Computed values

Q: What does BEEF-vdW give for B1 Fe6 Ga1 In1 (#174) (spin-polarized, FM)?
A: The average volume per atom is 13 Å³ per atom.

Q: What does r²SCAN give for C1 Fe1 Mo1 Si2 Y2 (#8)?
A: The average volume per atom is 16 Å³ per atom.